First-principles data

When Ge6AsNO8F6 (R3, no. 146) is calculated with rev-vdW-DF2, the threshold energy for strong absorption (10 per micrometer) is 2.699 eV, the power reflection coefficient at 589 nm is 13.40 %, the n(589 nm) is 2.155, the absorption index k at 589 nm is 0.000, the n(193 nm) is 1.859 and the absorption index k at 193 nm is 1.131.